Simulation summary

Q: What does r2SCAN, for its lowest face give for NiSrSi₃ (I4mm, #107)?
A: The surface energy is 0.94 J/m² and the work function is 3.68 eV.